Calculated properties

1. AuCu, slab model of the (110) surface, approximately 10 Å thick: DFT (PBEsol) work function φ 4.9 eV
2. BiSbTe3 [R3m, no. 160], 2D sheet, thickness of 2 layers: DFT-LDA EA 4.6 eV
3. HfO4Sn [Pnc2, no. 30], (010)-oriented surface, film 4.9 angstroms in thickness: r2SCAN meta-GGA surface energy γ 2.0 J m-2
4. ordered Ga0.5Al0.5As0.75Sb0.25 [R3m, no. 160]: PET-MAD-S 1.6 (machine-learned potential) Hill-averaged shear modulus GH 36.91 GPa, VRH Young's modulus 92.39 GPa, second-order elastic constant C11 116.7 GPa, second-order elastic constant C12 37.80 GPa, second-order elastic constant C13 29.90 GPa, second-order elastic constant C33 128.9 GPa
5. GeSc4Te7 [P-3m1, no. 164], As_Te (site 4 of 4), on 1 of 21 sublattice sites: rev-vdW-DF2 energy of substitution 0.5 eV
6. AlGa2PSb2 [P3m1, no. 156], Vac_Sb^× (next to 3 Al and 1 Ga), vs. pure elements, 24 atoms/cell: PET-OMat-S (machine-learned potential) E_f 2.7 eV
7. CoSe [P4/nmm]: MACE-MPA-0 (machine-learned potential) (remark: doubtful: it includes the strain energy of another functional's geometry) E_form -0.2 eV atom⁻¹ [lab value: CoSe (P63/mmc): formation enthalpy -14.6 kcal/mol (298 K)]
8. Al2O3 [R-3, no. 148], (11-20)-oriented surface, film 4.8 angstroms in thickness: PBE0@PBE calculated bandgap energy 6.0 eV [lab value: bulk Al2O3 (phase not stated): band gap 8.8 eV (direct)]